Crystal & Symmetry & Case & Theory & Surface energy of the lowest termination of (001) at the Ga-rich limit [J/m²] & Work function of the lowest termination of (001) at the Ga-rich limit [eV] \\
\hline
LaCuGa3 & P4/nmm & face: (0 0 1), rich: Ga & r²SCAN & 1.07 & 2.90 \\